At the r²SCAN level, the (212) surface of orthorhombic BiMg₂O₂(PO₄) (Pnma, No. 62) shows an E_surf of 0.9 J/m2.

At the r²SCAN level, the (010) surface of orthorhombic KI₃ (Pnma, No. 62) shows an E_surf of 0.1 J/m2.

At the r²SCAN level, the (112) surface of tetragonal Fe₆CoGe (P4/mmm, No. 123) shows an E_surf of 2.2 J/m2.

According to r²SCAN, the (11-21) surface of hexagonal CaCdGe (P-62m, No. 189) has an E_surf of 0.8 J/m2.

At the r²SCAN level, the (111) surface of LiSr2Fe2N3 (C2/c) (remark: may be polar) shows an E_surf of 0.8 J/m2.

At the r²SCAN level, the (001) surface of monoclinic Tl₂Cr₃Te₆ (C2/m, No. 12) shows an E_surf of 0.2 J/m2.

According to r²SCAN, the (121) surface of orthorhombic YMoO₃ (Pnma, No. 62) has an E_surf of 1.6 J/m2.

According to r²SCAN, the (011) surface of double perovskite La₂NiPtO₆ (remark: may be polar) has an E_surf of 1.7 J/m2.

At the r²SCAN level, the (100) surface of Ca3Ga2Hf2SiO12 (I41/acd) (remark: may be polar) shows an E_surf of 1.7 J/m2.

At the r²SCAN level, the (20-21) surface of hexagonal ScSe (P6₃/mmc, No. 194) shows an E_surf of 0.9 J/m2.

At the r²SCAN level, the (001) surface of monoclinic SrLaMgSbO₆ (Pc, No. 7) (remark: may be polar) shows an E_surf of 1.6 J/m2.

At the r²SCAN level, the (310) surface of monoclinic LaVN₃ (C2/m, No. 12) (remark: may be polar) shows an E_surf of 1.0 J/m2.

According to r²SCAN, the (101) surface of tetragonal CdIn₄I₆ (P4/mnc, No. 128) has an E_surf of 0.1 J/m2.

At the r²SCAN+rVV10 level, the (103) surface of tetragonal Rb₄HfS₄ (I-42m, No. 121) (remark: perhaps lowered by a distortion) shows an E_surf of 0.2 J/m2.

According to r²SCAN+rVV10, the (101) surface of monoclinic In₅As₃Se₃ (Cm, No. 8) has an E_surf of 0.6 J/m2.

According to r²SCAN+rVV10, the (210) surface of orthorhombic Mg₂Hg (Pnma, No. 62) has an E_surf of 0.8 J/m2.

According to r²SCAN, the (11-20) surface of La3CSb (P63/mmc) has an E_surf of 0.6 J/m2.

At the r²SCAN level, the (100) surface of orthorhombic MgCd₂Se₃ (Imm2, No. 44) shows an E_surf of 0.4 J/m2.

At the r²SCAN level, the (110) surface of cubic CoBe₂ (Fd-3m, No. 227) shows an E_surf of 2.6 J/m2.

According to r²SCAN, the (100) surface of tetragonal ScHfRh₂ (I4/mmm, No. 139) has an E_surf of 1.6 J/m2.

At the r²SCAN level, the (310) surface of SrBi2Nb2O9 (I4/mmm) shows an E_surf of 0.9 J/m2.

At the r²SCAN level, the (118) surface of tetragonal Fe₉ZnGe₂ (I4/mmm, No. 139) shows an E_surf of 1.9 J/m2.

According to r²SCAN, the (010) surface of CaAg2 (Imma) has an E_surf of 0.8 J/m2.

According to r²SCAN, the (001) surface of monoclinic LiCa₂Nb₃O₁₀ (P2₁/c, No. 14) has an E_surf of 0.4 J/m2.